DFT results

formula; symmetry; case; functional; result
Ga2AlMn6MgAs3; P-6m2; -; DFT-LDA; "density of states within about 0.4 eV of the Fermi level 0.752 states/eV per atom; spin polarisation near the Fermi level 12.74 %; largest spin moment on one atom 1.877 μB"
alpha-Li2O; -; (111) surface plane, film thickness 16.0 Å; HSE06@PBE; ionization potential 5.22 eV
ZnGaInO4; R3m; neutral vacant zinc site, 28-atom simulation cell, with respect to the elemental phases; PET-OMat-S (machine-learned potential); defect formation energy 5.77 eV
MoP2; Cmc21; (010) surface plane, film thickness 16.7 Å; revPBE; work function 4.71 eV